Computed values

1. Ba7Zr(BO3)6 (space group R-3): r²SCAN barium 5p occupation number per atom 5.9, barycentre of the filled part of the Ba 5p band referenced to the valence band edge E_v -10.51 eV, zirconium 4d occupation number per atom 1.8, barycentre of the filled part of the Zr 4d band referenced to the valence band edge E_v -4.00 eV, boron 2p occupation number per atom 1.1, barycentre of the filled part of the B 2p band referenced to the valence band edge E_v -3.90 eV